DFT results

trigonal CoTiWO6 [P-31c] by r²SCAN+U -> magnitude of the O quadrupole coupling constant 1.85 MHz, highest NQR transition frequency for O 0.521 MHz
NiTi2O5 [Cmcm] by r²SCAN+U -> magnitude of the Ti quadrupole coupling constant 9.62 MHz, highest NQR transition frequency for Ti 2.03 MHz
tetragonal Ru2NbSn [I4/mmm] by r2SCAN -> magnitude of the Nb quadrupole coupling constant 4.84 MHz, highest NQR transition frequency for Nb 0.807 MHz, Vzz at the Sn nucleus 2.24 ×10²¹ V/m², (Vxx − Vyy)/Vzz at the Sn site 0.00
PdCuGa6 [C2/m] by r2SCAN -> magnitude of the Cu quadrupole coupling constant 15.9 MHz, highest NQR transition frequency for Cu 8.03 MHz
orthorhombic V6CrGe [Amm2] by r2SCAN -> magnitude of the Ge quadrupole coupling constant 11.2 MHz, highest NQR transition frequency for Ge 1.84 MHz
Sr2CuAuAs2 [P-6m2] by r2SCAN -> magnitude of the Cu quadrupole coupling constant 46.9 MHz, highest NQR transition frequency for Cu 23.4 MHz
TaMo4Si3 [I4/mcm] by r2SCAN -> magnitude of the Mo quadrupole coupling constant 2.74 MHz, highest NQR transition frequency for Mo 0.807 MHz
tetragonal Ca2ThSi8O20 [I422] by r2SCAN -> magnitude of the Th quadrupole coupling constant 3375 MHz, highest NQR transition frequency for Th 1013 MHz, Vzz at the Si nucleus -2.98 ×10²¹ V/m², (Vxx − Vyy)/Vzz at the Si site 0.44